Calculated properties

## S8Sn3V, two-dimensional (2D) nanosheet, biaxial strain ε∥ = +3%
SevenNet-0 (machine-learned potential) results
strain-induced change in total energy: 14.06 meV atom⁻¹
average in-plane stress (tensile positive): 1.857 N/m

## Y2TaNbO8 [C2], +1.5% uniaxial strain along [001], other dimensions held
MACE-MPA-0 (machine-learned potential) results
strain-induced change in total energy: 2.391 meV atom⁻¹
uniaxial stress (+ tensile, − compressive): 3.944 GPa

## NaAgSe [P4/nmm], -1.5% biaxial strain in the (001) plane
MACE-MPA-0 (machine-learned potential) results
strain-induced change in total energy: 1.733 meV atom⁻¹
mean in-plane stress (negative in compression): -0.863 GPa

## FeSi-type RuSi [No. 198], +1% isotropic strain within the (001) plane
PET-MAD-S 1.6 (machine-learned potential) results
strain-induced change in total energy: 1.704 meV atom⁻¹
mean in-plane stress (negative in compression): 2.039 GPa